First-principles data

crystal, system, method, remark, result
anatase TiO2 with 1 Nd for Ti and 1 F for O in 16 formula units, "lowest arrangement found, stress-free, space group P1, the ideal anatase cell's axes a ≤ b", r²SCAN+rVV10, not checked against measurements; includes local shifts around the defects, mean Ti polar displacement ⟨u_a⟩ 0.005 Å; mean Ti polar displacement along the b axis 0.011 Å; polar displacement parallel to c averaged over titanium sites 0.023 Å
perovskite BaTiO3 with 1 Zn for Ti and 2 Nb for Ti in 8 formula units, "lowest arrangement found, stress-free, space group Cm, pseudocubic axes a ≤ b ≤ c", LDA, not checked against measurements; includes local shifts around the defects, mean Ti polar displacement ⟨u_a⟩ 0.079 Å; mean Ti polar displacement along the b axis 0.079 Å; polar displacement parallel to c averaged over titanium sites 0.057 Å
rutile TiO2 with 2 Ti replaced by In and 1 oxygen vacancy in a supercell of 24 formula units, "minimum-energy configuration among those examined, no residual stress, sp. gr. P1, rutile parent-cell axes (a ≤ b)", LDA, not checked against measurements; the rutile cell can't hold a distortion that may lower it; undoped rutile TiO2 comes out much too soft; includes local shifts around the defects, mean Ti polar displacement ⟨u_a⟩ 0.005 Å; mean Ti polar displacement along the b axis 0.004 Å; polar displacement parallel to c averaged over titanium sites 0.005 Å
perovskite-phase CaTiO3 with 1 indium substituted for titanium and 1 hydrogen interstitial for every 8 formula units, "most stable configuration found, fully relaxed, P1 symmetry, pseudocubic a ≤ b ≤ c", r²SCAN+rVV10, not checked against measurements; includes local shifts around the defects, mean Ti polar displacement ⟨u_a⟩ 0.013 Å; mean Ti polar displacement along the b axis 0.005 Å; polar displacement parallel to c averaged over titanium sites 0.095 Å
rutile TiO2 with 1 Pb for Ti and 2 Ta for Ti in 16 formula units, "lowest arrangement found, stress-free, space group P1, the ideal rutile cell's axes a ≤ b", PBEsol, not checked against measurements; the rutile cell can't hold a distortion that may lower it; undoped rutile TiO2 comes out much too soft; includes local shifts around the defects, mean Ti polar displacement ⟨u_a⟩ 0.017 Å; mean Ti polar displacement along the b axis 0.026 Å; polar displacement parallel to c averaged over titanium sites 0.012 Å
"(P, Li) co-doped anatase TiO2 (3 P_Ti + 1 Li_Ti in 16 f.u.)", "most favorable arrangement found, P1 symmetry, no external stress, a ≤ b in the ideal anatase frame", LDA, not checked against measurements; includes local shifts around the defects, mean Ti polar displacement ⟨u_a⟩ 0.022 Å; mean Ti polar displacement along the b axis 0.009 Å; polar displacement parallel to c averaged over titanium sites 0.040 Å; ionic polarization calculated from formal charges 9.6 μC cm⁻²
"(Sb, N) co-doped rutile TiO2 with 1 Sb replacing Ti and 1 N replacing O in 16 formula units", "lowest in energy of the arrangements tried, relaxed to σ_ij = 0, Cm space group, indexed on the ideal rutile cell with a ≤ b", PBEsol, not checked against measurements; functionals disagree on whether it's polar; undoped rutile TiO2 comes out much too soft; includes local shifts around the defects, mean Ti polar displacement ⟨u_a⟩ 0.008 Å; mean Ti polar displacement along the b axis 0.008 Å; polar displacement parallel to c averaged over titanium sites 0.031 Å
"(Sc, V) co-doped rutile TiO2 with 1 Sc and 1 V on Ti sites in 16 formula units", "lowest in energy of the arrangements tried, relaxed to σ_ij = 0, Cm space group, indexed on the ideal rutile cell with a ≤ b", r²SCAN+rVV10, not checked against measurements; undoped rutile TiO2 comes out much too soft; includes local shifts around the defects, mean Ti polar displacement ⟨u_a⟩ 0.008 Å; mean Ti polar displacement along the b axis 0.008 Å; polar displacement parallel to c averaged over titanium sites 0.018 Å
"Bi-substituted CaTiO3 perovskite (2 Bi replacing Ca, 1 Ca vacancy, 8-f.u. cell)", "configuration: lowest-energy found, stress: none, space group: Pm, axes: pseudocubic (a ≤ b ≤ c)", PBEsol, not checked against measurements; the perovskite cell's tilts and polarity may come from its cation order; includes local shifts around the defects, mean Ti polar displacement ⟨u_a⟩ 0.000 Å; mean Ti polar displacement along the b axis 0.020 Å; polar displacement parallel to c averaged over titanium sites 0.093 Å
perovskite-type BaTiO3 in which lanthanum replaces 2 of the barium atoms and gallium replaces 2 of the titanium atoms in 8 formula units, "SG Cm, 1 SQS, stress = 0, pseudocubic a ≤ b ≤ c", PBEsol, not checked against measurements; includes local shifts around the defects, mean Ti polar displacement ⟨u_a⟩ 0.033 Å; mean Ti polar displacement along the b axis 0.060 Å; polar displacement parallel to c averaged over titanium sites 0.060 Å